Computed values

| Compound | Case | Functional | Remark | Result |
|---|---|---|---|---|
| wz-GaN with Hf and compensating vacancies on 18.8% and 6.25% of the cation lattice sites, respectively | 0 GPa, one Ga36Hf9N48 quasirandom supercell, lowest of the unconstrained ferroelectric switching paths found, 48 formula units | DFT (r2SCAN) | not checked against measurements | polarization reversal barrier 63.3 meV per formula unit |
| HfO2 (polar orthorhombic, Pca2_1) co-doped with Al on 3.12% and Sc on 3.12% of cation sites, with charge-compensating vacancies on 1.56% of the O sublattice | 0 GPa, one Hf30AlScO63 quasirandom supercell, lowest of the unconstrained ferroelectric switching paths found, 32 formula units | HSE06 on r2SCAN+rVV10 geometries | not checked against measurements | polarization reversal barrier 66.3 meV per formula unit |
| wurtzite Al0.75Sc0.25N alloyed with Mg at 4.17% of the metal sites and O at 4.17% of the non-metal sites | stress-free, single Al34Sc12Mg2N46O2 special quasirandom structure, collective polarization reversal through the hexagonal-BN-like intermediate | DFT (LDA) | not checked against measurements | polarization reversal barrier 75.8 meV per formula unit; reaction energy of polarization switching, E_final − E_initial, without dopant rearrangement 9.2 meV per formula unit |
| wurtzite-structure GaN containing 8.33 at.% zinc and 8.33 at.% titanium relative to total cations | 0 GPa, one Ga40Zn4Ti4N48 quasirandom supercell, lowest of the unconstrained ferroelectric switching paths found, 48 formula units | DFT-PBEsol | not checked against measurements | polarization reversal barrier 97.5 meV per formula unit |
| wurtzite Al0.75Sc0.25N doped with 8.33% Lu on the cation sites | 0 GPa, one Al32Sc12Lu4N48 quasirandom supercell, lowest of the unconstrained ferroelectric switching paths found, 48 formula units | DFT (r2SCAN) | not checked against measurements | polarization reversal barrier 64.9 meV per formula unit |
| polar orthorhombic ZrO2 (space group 29) with cation-site Sc at 6.25% and compensating O vacancies on 1.56% of the O sublattice | ε = +1% (biaxial), (001) film, Zr30Sc2O63 SQS supercell, uniform P reversal along the tetragonal-mediated path | DFT-PBEsol | not checked against measurements | polarization reversal barrier 33.9 meV per formula unit; reaction energy of polarization switching, E_final − E_initial, without dopant rearrangement 4.3 meV per formula unit; Ps along c (ΔP/2) 47.1 μC/cm2 |
| wurtzite ZnO with Be on 16.7% of the cation sites | stress-free, one quasi-random Zn40Be8O48 cell, lowest unconstrained path found for polarization reversal in 48 formula units | DFT-PBEsol | not checked against measurements | polarization reversal barrier 51.2 meV per formula unit |
| polar orthorhombic ZrO2 (space group 29) with cation-site Y at 6.25% and compensating O vacancies on 1.56% of the O sublattice | (111) epitaxial film, 0% biaxial strain, alloy modeled by one Zr30Y2O63 SQS, polarization reversal of 32 formula units along the lowest path found without constraints | r2SCAN+rVV10 | not checked against measurements | polarization reversal barrier 28.6 meV per formula unit |
| polar orthorhombic (Pca21) Hf0.5Zr0.5O2 with Ni on 6.25% of the cation sites and compensating vacancies on 3.12% of the O sites | stress-free, one quasi-random Hf15Zr15Ni2O62 cell, uniform polarization reversal with the polar and spacer layers swapping roles | r2SCAN+rVV10 | not checked against measurements | polarization reversal barrier 54.3 meV per formula unit; reaction energy of polarization switching, E_final − E_initial, without dopant rearrangement 37.7 meV per formula unit; Ps along c (ΔP/2) 44.9 μC/cm2 |
| wurtzite Al0.83Sc0.17N doped with 50% Ga on the cation sites | stress-free, single Ga24Al16Sc8N48 special quasirandom structure, collective polarization reversal through the hexagonal-BN-like intermediate | DFT-PBEsol | not checked against measurements | polarization reversal barrier 255.6 meV per formula unit; reaction energy of polarization switching, E_final − E_initial, without dopant rearrangement 1.2 meV per formula unit |
| polar orthorhombic Hf0.5Zr0.5O2 (space group 29) with cation-site Y at 6.25% and compensating O vacancies on 1.56% of the O sublattice | (111) epitaxial film, 0% biaxial strain, alloy modeled by one Hf15Zr15Y2O63 SQS, polarization reversal of 32 formula units along the lowest path found without constraints | r2SCAN+rVV10 | not checked against measurements | polarization reversal barrier 41.9 meV per formula unit |
| wurtzite Al0.67Sc0.33N with Mg on 2.08% of the cation sites and Hf on 2.08% of the cation sites | stress-free, one quasi-random Al30Sc16HfMgN48 cell, uniform polarization reversal through the layered hexagonal structure | DFT (LDA) | not checked against measurements | polarization reversal barrier 34.5 meV per formula unit; reaction energy of polarization switching, E_final − E_initial, without dopant rearrangement 4.4 meV per formula unit; Ps along c (ΔP/2) 104.0 μC/cm2 |